First-principles data

Within PBE, hexagonal BaAgAs (P63/mmc) (-1.5% uniaxial strain parallel to [0001]) is found to have an elastic strain energy of 1.206 meV atom⁻¹ and a stress along the uniaxial loading direction (positive for tension) of -0.831 GPa.